First-principles data

BaCrN4Th (P21/m) by r²SCAN -> Cr quadrupolar coupling magnitude 15.6 MHz, highest-frequency Cr NQR line 7.78 MHz, EFG tensor eigenvalue Vzz for Th 31.2 ×10²¹ V/m², EFG asymmetry (Th) 0.70, Th quadrupolar coupling magnitude 2344 MHz, highest-frequency Th NQR line 652 MHz
AuHfPd2 (P4/mmm) by r²SCAN -> Pd quadrupolar coupling magnitude 103 MHz, highest-frequency Pd NQR line 30.8 MHz
AsBiOSr4 (I4mm) by r2SCAN+rVV10 -> As quadrupolar coupling magnitude 23.6 MHz, highest-frequency As NQR line 11.8 MHz, EFG tensor eigenvalue Vzz for O 2.48 ×10²¹ V/m², EFG asymmetry (O) 0.00, O quadrupolar coupling magnitude 1.54 MHz, highest-frequency O NQR line 0.461 MHz
Br3InMg (Pnma) by r2SCAN+rVV10 -> In quadrupolar coupling magnitude 53.5 MHz, highest-frequency In NQR line 8.78 MHz
Ag4InSn3Sr2 (P-4m2) by r²SCAN -> In quadrupolar coupling magnitude 137 MHz, highest-frequency In NQR line 22.9 MHz
Ca2GeNi2 (Fdd2) by r²SCAN -> Ni quadrupolar coupling magnitude 13.4 MHz, highest-frequency Ni NQR line 7.14 MHz, EFG tensor eigenvalue Vzz for Ge -5.28 ×10²¹ V/m², EFG asymmetry (Ge) 0.91, Ge quadrupolar coupling magnitude 25.0 MHz, highest-frequency Ge NQR line 3.88 MHz
B6Na2O11Zn (C2/c) by r²SCAN -> Zn quadrupolar coupling magnitude 52.1 MHz, highest-frequency Zn NQR line 15.5 MHz
Ca2Cl2O10PtTe4 (P-1) by r²SCAN -> Cl quadrupolar coupling magnitude 12.5 MHz, highest-frequency Cl NQR line 6.72 MHz